First-principles data

I substituting for Se (next to 1 Bi and 2 Sb) in a sheet of BiSbSe2Te (1 in 8) was studied in HSE03, where its theoretical widest DOS gap near the Fermi level EF equals 1.051 eV and its theoretical HOMO-LUMO gap equals 0.000 eV.